Simulation summary

Formula  Case  Theory  Remark  Core-level Al 2p binding energy (from the valence band maximum of Si0.75Ge0.25, calibrated to one measured line) [eV]
HfO<sub>2</sub>/SiO<sub>2</sub> on strained Si<sub>0.75</sub>Ge<sub>0.25</sub>(001) with the in-plane lattice constant of Si  added Al atom (bonded to 1 O at 1.70 Å, 1 Si at 2.37 Å and 1 Ge at 2.39 Å; 0.7 Å into the Si0.75Ge0.25 from the Si0.75Ge0.25/SiO2 interface at the channel's upper face) at a Si dangling bond (backed by one Ge, one O and one Si) with Al in place of the Si (charge 0; 0.7 Å into the Si0.75Ge0.25 from the Si0.75Ge0.25/SiO2 interface at the channel's upper face) in a stack  PBEsol ΔSCF on HSE06 geometries  atoms' shifts narrowly missed their lab check; one small model of the interface; the alloy is an ordered stand-in  73.85